DFT results

Ta2MoSeS5 (space group Cm)
functional: r2SCAN+rVV10
N_5d(E_F) of Ta in states/(eV·Ta atom): 0.86
N_4d(E_F) of Mo in states/(eV·Mo atom): 1.10
N_4p(E_F) of Se in states/(eV·Se atom): 0.15
N_3p(E_F) of S in states/(eV·S atom): 0.15

Al4Cu2Hf3 (space group C2/m)
functional: r2SCAN meta-GGA
Hf 5d electron count per atom (filled states): 3.2
occupied Hf 5d band centre relative to E_F: -2.22 eV
Cu 3d electron count per atom (filled states): 9.7
occupied Cu 3d band centre relative to E_F: -3.50 eV
Al 3p electron count per atom (filled states): 2.4
occupied Al 3p band centre relative to E_F: -3.09 eV

Ca2Rh2Ge (space group Fdd2)
functional: r2SCAN meta-GGA
G: 27.4 GPa
Young's modulus: 73.0 GPa
Poisson ratio: 0.33
density: 5.70 g/cm³
bulk modulus B: 72.5 GPa
Ranganathan–Ostoja-Starzewski anisotropy index: 0.10

Sn3HgSbAs (space group P21/m)
functional: r2SCAN+rVV10
N_4p(E_F) of As in states/(eV·As atom): 0.17

Al6PdY (space group P4/mmm)
functional: r2SCAN meta-GGA
elastic constant C11: 160 GPa
elastic constant C12: 45.7 GPa
elastic constant C13: 74.4 GPa
elastic constant C33: 142 GPa
elastic constant C44: 62.5 GPa
elastic constant C66: 47.0 GPa

Ag3GaP2O8 (space group C2/m)
functional: HSE06 hybrid DFT
computed energy gap: 3.17 eV

CaKCsCl4 (space group I4mm)
functional: r2SCAN+rVV10
effective mass of electrons: 0.47 m_0

In8IrSc2 (space group P4/mmm)
functional: r2SCAN meta-GGA
unscreened Drude plasma energy: 4.62 eV
minimum Drude plasma frequency over polarization directions: 3.60 eV
first (lowest) plasmon energy: 12.50 eV
LSPR quality factor −ε′/ε″ (λ = 633 nm): 0.18
α_s (opaque sample): 37 %
visible light transmission (VLT) through a 10 nm film: 17 %

Zn2Pd2Ca (space group I4/mmm)
functional: r2SCAN meta-GGA
Bader partial charge averaged over Ca sites: 1.44 e
Bader partial charge averaged over Pd sites: -0.96 e
Bader partial charge averaged over Zn sites: 0.23 e

Bi3Ni (space group P21/m)
functional: r2SCAN+rVV10
Ni 3d electron count per atom (filled states): 8.9
occupied Ni 3d band centre relative to E_F: -1.93 eV
Bi 6s electron count per atom (filled states): 1.9
occupied Bi 6s band centre relative to E_F: -10.93 eV
Bi 6p electron count per atom (filled states): 3.1
occupied Bi 6p band centre relative to E_F: -2.99 eV

Sn4CuIr3Ba2 (space group P-4m2)
functional: r2SCAN meta-GGA
width of the hyperbolic frequency range: 0.00 eV
average interband contribution to Im(ε) in the 800–2500 nm range: 36

LiAcOS (space group P4/nmm)
functional: r2SCAN meta-GGA
conduction-band effective mass parallel to the ab plane: 0.45 m_0
electron m* (∥ c): 0.98 m_0

Pd6As (space group P4/mmm)
functional: r2SCAN meta-GGA
average interband contribution to Im(ε) in the 800–2500 nm range: 46

Ra3TiTa2O9 (space group P-1)
functional: r2SCAN+U
average atomic basin volume of radium from Bader analysis: 23.8 Å^3
average atomic basin volume of titanium from Bader analysis: 9.8 Å^3
average atomic basin volume of tantalum from Bader analysis: 9.3 Å^3
average atomic basin volume of oxygen from Bader analysis: 12.9 Å^3

ZnAgAsS3 (space group Cc)
functional: r2SCAN meta-GGA
formation energy per atom: -0.41 eV atom⁻¹

Sc6SbP2Se3 (space group C2/m)
functional: r2SCAN meta-GGA
Drude plasma energy ħΩ_p: 3.01 eV
rms Fermi velocity ⟨v_F²⟩^(1/2): 4.42 ×10⁵ m/s
ρ·λ: 25.6 ×10⁻¹⁶ Ω m²
lowest plasma frequency ω_p: 2.34 eV
max. plasma freq.: 3.60 eV
best-axis ρλ: 18.7 ×10⁻¹⁶ Ω m²

NiRa2Te3O12 (space group R-3m)
functional: r2SCAN+U shifted to the HSE06 gap
refractive index extrapolated to infinite wavelength: 1.93
ion-clamped dielectric constant: 3.72
index of refraction n for 589 nm light: 1.97
long-wavelength birefringence: 0.061
birefringence (λ = 589 nm): 0.068
Abbe no.: 28

MgB3O3(OH)5·5H2O (space group P-1)
functional: HSE06 hybrid DFT
computed energy gap: 7.10 eV

SnPd4Sc5 (space group P4/mmm)
functional: r2SCAN meta-GGA
Sn 5p electron count per atom (filled states): 3.1
occupied Sn 5p band centre relative to E_F: -3.12 eV

AlIr2Y2 (space group C2/c)
functional: r2SCAN meta-GGA
elastic constant C11: 195 GPa
elastic constant C12: 93.7 GPa
elastic constant C13: 98.7 GPa
elastic constant C22: 174 GPa
elastic constant C23: 91.8 GPa
elastic constant C33: 175 GPa

BaAg2VSeS3 (space group P1)
functional: r2SCAN meta-GGA
Bader partial charge averaged over Ag sites: 0.36 e
Bader partial charge averaged over Ba sites: 1.52 e
Bader partial charge averaged over V sites: 1.54 e
Bader partial charge averaged over Se sites: -0.88 e
Bader partial charge averaged over S sites: -0.97 e

SnRu2Sc (space group P4/mmm)
functional: r2SCAN meta-GGA
N(E_F) including spin-orbit coupling: 0.43 per eV per atom

MnRuZn2 (space group I4/mmm)
functional: r2SCAN meta-GGA
average atomic basin volume of manganese from Bader analysis: 11.4 Å^3
average atomic basin volume of ruthenium from Bader analysis: 18.0 Å^3
average atomic basin volume of zinc from Bader analysis: 12.6 Å^3

FeMnZr2 (space group P4/mmm)
functional: r2SCAN meta-GGA
nearest-neighbour bond length d(Zr–Fe): 2.85 Å
nearest-neighbour bond length d(Zr–Mn): 2.85 Å

MoNa3O4Cl (space group P4/nmm)
functional: r2SCAN shifted to the HSE06 gap
ordinary refractive index at 589 nm: 1.74
n_c(589 nm): 1.78

Ga2Sr3Sb4 (space group C2/c)
functional: r2SCAN+rVV10
principal EFG component V_zz at the Ga site: 2.13 ×10²¹ V/m²
(V_xx − V_yy)/V_zz at the Ga site: 0.74
magnitude of the Ga quadrupole coupling constant: 8.81 MHz
frequency of the uppermost Ga NQR line: 4.79 MHz

CaY3Ag2 (space group Pmc21)
functional: r2SCAN meta-GGA
L* value: 76
colour parameter a*: 1
CIE b*: 5
chroma in the CIE L*a*b* colour space: 5

Mn9Te8 (space group P1)
functional: r2SCAN+rVV10
effective mass of electrons: 1.20 m_0

Co3Cu3Te8 (space group R-3m)
functional: r2SCAN meta-GGA
atomic volume: 22.4 Å³ per atom

In4Ag2Y5 (space group Pbam)
functional: r2SCAN meta-GGA
magnetic polarization J: 0.008 T
spin polarization at E_F: -2 %

GaCu2TbSr2O7 (space group Ima2)
functional: r2SCAN meta-GGA
effective mass of electrons: 1.00 m_0

NaOH·4H2O (space group C2)
functional: r2SCAN+rVV10
nearest-neighbour bond length d(O–H): 0.97 Å
nearest-neighbour bond length d(Na–O): 2.32 Å